Calculated properties

Task: estimate the vdW-DF3-opt2 result for LuCo3 in R-3m.
Answer: Lu spin magnetic moment m$_s$ 0.15 μB and Co spin magnetic moment m$_s$ 1.47 μB